Crystal  Symmetry  Case  Method  Maximum distance from Ni to its first-shell neighbors [Å]  Strain along the (001) plane normal [%]
Ru3Ni  Pmm2  +0.75% biaxial strain in the (001) plane  r²SCAN  2.715  -0.574